Task: estimate the PBEsol (partly with r2SCAN force constants) + T-matrix and Boltzmann transport result for Si on O's site in beta-Ga2O3 in C2/m (threefold (two tetrahedral Ga neighbors) O site, neutral, Si relaxed off the site, 1e20 defects/cm³, 300 K, relaxation-time approximation) (remark: the same calculation in r2SCAN missed its lab check).
Answer: 50% accumulation frequency of the lattice thermal conductivity 1.9 THz and phonon MFP Λ at κ_cum/κL = 50% 86 nm

Task: estimate the HSE06 (partly with r2SCAN force constants) + T-matrix and Boltzmann transport result for the point defect Bi_C in diamond (carbon) (charge 0, 1 unpaired e⁻, defect conc. 1E20/cm³, temp. 300 K, BTE-RTA) (remark: the same calculation in r2SCAN missed its lab check; leaves out scattering by the defect's spin or reorientation; from a small supercell, whose images affect the defect strongly).
Answer: 50% accumulation frequency of the lattice thermal conductivity 13 THz and phonon MFP Λ at κ_cum/κL = 50% 100 nm